r²SCAN+U gives CeInSn2Br8 [P2/m] a magnetic moment per atom of 0.08 μ_B/atom.
DFT (r2SCAN) predicts that NpGe3 [Pm-3m] has a magnetic moment per atom of 0.00 μ_B/atom.
DFT (r2SCAN) gives MgTi2In3 [P4/mmm] a magnetic moment per atom of 0.00 μ_B/atom.
DFT (r2SCAN) predicts that Li3Np2ZrS6 [C2/m] has a magnetic moment per atom of 0.00 μ_B/atom.
DFT (r2SCAN) gives Cr2FeIr8 [C2/m] a magnetic moment per atom of 0.00 μ_B/atom.
r²SCAN+rVV10 gives RbTl3U2S6 [C2/m] a magnetic moment per atom of 0.00 μ_B/atom.
r²SCAN+rVV10 predicts that monoclinic vanadium(IV) telluride has a magnetic moment per atom of 0.50 μ_B/atom.
DFT (r2SCAN) predicts that MnB4 [Immm] has a magnetic moment per atom of 0.00 μ_B/atom.
DFT (r2SCAN) gives CoRuP [F-43m] a magnetic moment per atom of 0.00 μ_B/atom.
DFT (r2SCAN) gives Rb2KPuO5 [Immm] a magnetic moment per atom of 0.00 μ_B/atom.
r²SCAN+U gives PuP4O12 [C2/m] a magnetic moment per atom of 0.24 μ_B/atom.
DFT (r2SCAN) predicts that double perovskite Ba2CaIrO6 has a magnetic moment per atom of 0.00 μ_B/atom.
r²SCAN+rVV10 predicts that Li2NpSnCl8 [P-1] has a magnetic moment per atom of 0.25 μ_B/atom.
r²SCAN+U+rVV10 predicts that Rb2InTiBr6 [P2_1/c] has a magnetic moment per atom of 0.00 μ_B/atom.
r²SCAN+U+rVV10 gives ordered Cs0.5K0.5MnCl3 [C2/c] a magnetic moment per atom of 0.00 μ_B/atom.
DFT (r2SCAN) gives Zr2FeAg [P4/mmm] a magnetic moment per atom of 0.00 μ_B/atom.
DFT (r2SCAN) gives Y2CrC2 [C2/m] a magnetic moment per atom of 0.00 μ_B/atom.
DFT (r2SCAN) predicts that Ca2NiRhGe2 [P-4m2] has a magnetic moment per atom of 0.15 μ_B/atom.
DFT (r2SCAN) gives CaCoNi [Imma] a magnetic moment per atom of 0.58 μ_B/atom.
r²SCAN+rVV10 predicts that Cr3Nb5Se20 [Pm] has a magnetic moment per atom of 0.32 μ_B/atom.
DFT (r2SCAN) predicts that Y6AuC3 [P2_1/m] has a magnetic moment per atom of 0.05 μ_B/atom.
r²SCAN+U gives CoFeV4O12 [P1] a magnetic moment per atom of 0.39 μ_B/atom.
DFT (r2SCAN) predicts that EuAl3(BO3)4 [C2] has a magnetic moment per atom of 0.30 μ_B/atom.
r²SCAN+rVV10 gives Pa2Se4Cl [Ima2] a magnetic moment per atom of 0.14 μ_B/atom.
r²SCAN+U+rVV10 gives KCuMnBr5 [C2/c] a magnetic moment per atom of 0.50 μ_B/atom.
DFT (r2SCAN) gives Y2TiNbGe2 [P-4m2] a magnetic moment per atom of 0.00 μ_B/atom.
r²SCAN+U predicts that MnO(SO4) [Pnma] has a magnetic moment per atom of 0.00 μ_B/atom.
DFT (r2SCAN) predicts that Ti5MnCo4 [P4/mmm] has a magnetic moment per atom of 0.29 μ_B/atom.
DFT (r2SCAN) predicts that TiCoRhCu [Pmmm] has a magnetic moment per atom of 0.21 μ_B/atom.
r²SCAN+U predicts that BaW2O6 [C2/m] has a magnetic moment per atom of 0.22 μ_B/atom.
r²SCAN+U predicts that MgCr3Am4O12 [P-1] has a magnetic moment per atom of 1.30 μ_B/atom.
r²SCAN+rVV10 gives Mn2Se3 [P-3m1] a magnetic moment per atom of 1.60 μ_B/atom.